Rb2NaInF6 (space group I4/m, #87), (110) biaxial strain, ε = +1.2% / DFT-r2SCAN (remark: doubtful) / V/N 17 Å3/atom
AsSI (space group P21/m) / HSE06+D3 / calculated VBM–CBM gap 2.0 eV
Si2Te (space group Cmcm, #63), at 8 GPa / r²SCAN+rVV10 (remark: without LO-TO splitting) / ω_max(Γ) 544 cm⁻¹
Ca4PbO5 (space group I4/m, #87) / DFT-HSE06 (remark: without LO-TO splitting) / ω_max(Γ) 419 cm⁻¹
La5TiAl2C2 (space group I4/mmm, #139) / PET-MAD-S 1.6 (machine-learned potential) / V/N 25 Å3/atom
ScHfRuFe (space group F-43m, #216) / DFT-HSE06 / B_0 167 GPa
Mg2HgZnS4 (space group R3m) / PET-MAD-S 1.6+D3(BJ) (machine-learned potential) / B_0 63 GPa
1T-VS2, applied [11-20]–[0001] shear of +2.25% / HSE06+D3(BJ) / maximum spin magnetic moment on a single atom 1.137 μB / strain energy E_s 0.824 meV per atom / τ 0.709 GPa
BiSbSe3 (space group Pmn21) / HSE06+D3(BJ) / calculated VBM–CBM gap 1.3 eV
Ga3NPSb (space group P3m1, #156) / PET-OMat-S (machine-learned potential) / lowest optical phonon frequency at Γ (imaginary shown as negative) 52.74 cm⁻¹
ordered Cs0.5K0.5MgSb0.25As0.75 (space group I4mm, #107), (001) biaxial strain, ε = +0.75% / DFT-HSE06 / (001) out-of-plane strain -0.819 %
BaCaOS (space group P63mc, #186) / BEEF-vdW / heat of formation -2.5 eV per atom